{"formula": "Cs2NaFeCl6 double perovskite", "sg": "Fm-3m", "xc": "B1WC", "net magnetization [μ_B/atom]": 0.50}
{"formula": "Zr6Cr3Ir2Pt", "sg": "Cmmm", "xc": "r2SCAN meta-GGA", "net magnetization [μ_B/atom]": 0.25}
{"formula": "Ti3RuCd2", "sg": "P4/mmm, No. 123", "xc": "PBEsol+SOC", "net magnetization [μ_B/atom]": 0.11}
{"formula": "Nb2CrMn", "sg": "Fm-3m", "case": "on the lattice of Nb2CrRu", "xc": "r2SCAN+rVV10", "net magnetization [μ_B/atom]": 0.19}
{"formula": "V2CrS6", "sg": "P-31m, No. 162", "xc": "r2SCAN+SOC", "net magnetization [μ_B/atom]": 0.45}
{"formula": "HfVO4", "sg": "I41md, No. 109", "xc": "r2SCAN meta-GGA", "net magnetization [μ_B/atom]": 0.17}
{"formula": "Ru2CoCu", "sg": "R-3m, No. 166", "xc": "HISS", "remark": "doubtful", "net magnetization [μ_B/atom]": 1.31}
{"formula": "Sr2CrNbO6", "sg": "C2/m, No. 12", "xc": "r2SCAN+rVV10", "remark": "not the ground state", "net magnetization [μ_B/atom]": 0.30}
{"formula": "Rh3CuNi4", "sg": "P4/mmm", "xc": "SCAN", "net magnetization [μ_B/atom]": 0.74}
{"formula": "CoRh2Zn", "sg": "P4/mmm, No. 123", "xc": "SCAN+rVV10", "net magnetization [μ_B/atom]": 0.89}
{"formula": "MnCo2Ga3", "sg": "P4/mmm, No. 123", "case": "(110) plane strained biaxially by -3.6%", "xc": "HSE06 hybrid DFT", "remark": "doubtful: the cell isn't fully relaxed", "net magnetization [μ_B/atom]": 0.89}
{"formula": "Li3RhO4", "sg": "Cmmm, No. 65", "case": "(010) plane strained biaxially by -2%", "xc": "r2SCAN+D3(BJ)", "net magnetization [μ_B/atom]": 0.00}
{"formula": "Ca5VO6", "sg": "C2/m, No. 12", "case": "uniaxial [010] strain of -2%", "xc": "vdW-DF-C09", "remark": "not the ground state", "net magnetization [μ_B/atom]": 0.25}
{"formula": "Ba2NiTeO6", "sg": "Fm-3m, No. 225", "xc": "r2SCAN meta-GGA", "remark": "not the ground state", "net magnetization [μ_B/atom]": 0.20}
{"formula": "MgVCl6", "sg": "R-3", "xc": "r2SCAN+SOC", "net magnetization [μ_B/atom]": 0.12}
{"formula": "VTe2", "sg": "R3m", "xc": "BEEF-vdW", "net magnetization [μ_B/atom]": 0.33}
{"formula": "BaFeSO", "sg": "P21/m, No. 11", "xc": "HSE06 hybrid DFT", "net magnetization [μ_B/atom]": 0.00}
{"formula": "Mn2Mo", "sg": "Fmmm", "xc": "GAM", "remark": "doubtful", "net magnetization [μ_B/atom]": 1.79}
{"formula": "HfV4Se10", "sg": "P-3m1", "xc": "N12", "net magnetization [μ_B/atom]": 0.24}
{"formula": "FeVO4", "sg": "F222, No. 22", "case": "constrained to the FeNbO4 lattice", "xc": "DFT (PBEsol)", "net magnetization [μ_B/atom]": 0.00}
{"formula": "ErPtBi", "sg": "F-43m", "case": "on the lattice of ErPtSb", "xc": "DFT (PBEsol)", "net magnetization [μ_B/atom]": 0.92}
{"formula": "Mn2Hg2SeTe3", "sg": "P3m1, No. 156", "xc": "r2SCAN meta-GGA", "remark": "not the ground state", "net magnetization [μ_B/atom]": 1.25}
{"formula": "Cr2Pt3", "sg": "I4/mmm, No. 139", "xc": "HSE06 hybrid DFT", "remark": "doubtful: it relaxed to a cell whose proportions differ from the given one's by over 8%", "net magnetization [μ_B/atom]": 1.49}
{"formula": "VAu", "sg": "P4/nmm", "case": "on the lattice of TiAu", "xc": "v2-sregTM", "net magnetization [μ_B/atom]": 0.43}
{"formula": "CoMn", "sg": "Pm-3m, No. 221", "xc": "MS-B86bl", "net magnetization [μ_B/atom]": 2.04}
{"formula": "Mn2InC2", "sg": "Cmmm, No. 65", "xc": "DFT (PBEsol)", "remark": "not the ground state", "net magnetization [μ_B/atom]": 1.14}
{"formula": "Mn4SSeTe2", "sg": "R3m, No. 160", "xc": "DFT (PBEsol)", "net magnetization [μ_B/atom]": 2.40}
{"formula": "Rh3Cu2In", "sg": "P4/mmm", "xc": "r2SCAN+D3(BJ)", "net magnetization [μ_B/atom]": 0.28}
{"formula": "Cu4MnSe4", "sg": "I-42m, No. 121", "case": "pressure: 16 GPa", "xc": "N12", "net magnetization [μ_B/atom]": 0.33}
{"formula": "Co2Al2GaSi", "sg": "Imma", "xc": "HISS", "remark": "doubtful: the run may have ended in a false, metastable or unconverged electronic or spin state", "net magnetization [μ_B/atom]": 0.01}
{"formula": "Co4Pd5", "sg": "I4/mmm, No. 139", "xc": "DFT (PBEsol)", "net magnetization [μ_B/atom]": 1.02}
{"formula": "TiPd5Si4", "sg": "P4/mmm, No. 123", "xc": "BEEF-vdW", "net magnetization [μ_B/atom]": 0.09}